DFT results

crystal  space group  method  result
CrGaGeO₆  P4₂nm  r2SCAN+U  atomic volume 9.5 A^3/atom
Ba₂BiLaO₆  P2₁/c  DFT (r2SCAN)  calculated hydrostatic deformation potential of the lowest direct gap (dE/d ln V) -6.78 eV; B 115 GPa
K3Sr2Cl7  I4/mmm  r2SCAN+rVV10  nearest-neighbour bond length d(Sr–Cl) 2.77 Å; nearest-neighbour bond length d(K–Cl) 2.97 Å
C₂Zr₃  P-3m1  DFT (r2SCAN)  unscreened Drude plasma frequency ħω_p 3.01 eV; minimum Drude plasma frequency over polarization directions 2.19 eV; lowest plasmon frequency 16.27 eV; solar absorptance αs (opaque) 50 %; luminous transmittance of a 10 nm thick film 36 %; width of the hyperbolic region 0.00 eV
Ba₂Ge₅N₈  Pmn2₁  DFT (r2SCAN)  44 component of the elastic stiffness tensor in Voigt notation 77.4 GPa; 55 component of the elastic stiffness tensor in Voigt notation 71.0 GPa; 66 component of the elastic stiffness tensor in Voigt notation 47.7 GPa
AlAu₆InSr₂  C2/m  DFT (r2SCAN)  magnitude of the In quadrupole coupling constant 157 MHz; highest ν_NQR(In) 24.9 MHz; electric field gradient Vzz at Al -1.96 ×10²¹ V/m²; EFG asymmetry (Al) 0.68; magnitude of the Al quadrupole coupling constant 6.94 MHz; highest ν_NQR(Al) 1.94 MHz
Ni₃O₈P₂  P-1  hybrid DFT (HSE06)  largest sphere-integrated Ni moment magnitude 1.73 μB
NiBrCl2  P-1  r2SCAN+U+rVV10  effective mass of electrons 0.98 m_e
Cd4SF6  P42/nmc  DFT (r2SCAN)  hole effective mass mh* in the (001) plane 2.6 m_e; mh* along c 26 m_e
V2WGe6  C222  DFT (r2SCAN)  V 3d electron count per atom (filled states) 4.1; mean energy of the filled vanadium 3d states measured from the Fermi level -1.78 eV; W 5d electron count per atom (filled states) 5.3; mean energy of the filled tungsten 5d states measured from the Fermi level -2.93 eV; Ge 4s electron count per atom (filled states) 1.4; mean energy of the filled germanium 4s states measured from the Fermi level -9.03 eV
Cu₃(PO₄)₂·H₂O  C2/c  DFT (r2SCAN)  energy above the convex hull 1 meV per atom; crystal binding energy relative to isolated atoms 4.60 eV per atom; calculated density 4.07 g cm⁻³
Ba2Pt6InSi  C2/m  DFT (r2SCAN)  Ba 5p electron count per atom (filled states) 6.0; mean energy of the filled barium 5p states measured from the Fermi level -13.22 eV; Pt 5d electron count per atom (filled states) 9.2; mean energy of the filled platinum 5d states measured from the Fermi level -2.96 eV; In 5s electron count per atom (filled states) 1.3; mean energy of the filled indium 5s states measured from the Fermi level -6.30 eV
PdSSe  P2₁2₁2₁  r2SCAN+rVV10 shifted to the HSE06 gap  RI at 589 nm (along a) 5.12; b-axis refractive index at 589 nm 4.79; real part of the refractive index for E ∥ c at 589 nm 3.50
Cu₃Pt₂Y  P6/mmm  DFT (r2SCAN)  Im ε_inter at ħω = 3 eV 12; Im ε_inter at ħω = 5 eV 6.1
Fe₄PdW  F-43m  DFT (r2SCAN)  Drude plasma frequency 3.72 eV; vF,rms 3.16 ×10⁵ m/s; electrical resistivity times electron MFP 11.9 ×10⁻¹⁶ Ω m²; current spin polarization -4 %
CaMn2Si4O12  P1  r2SCAN+U  shear modulus of elasticity 51.9 GPa; modulus of elasticity in tension 135 GPa; transverse contraction ratio 0.30; calculated density 3.50 g cm⁻³; B 107 GPa; AU 0.90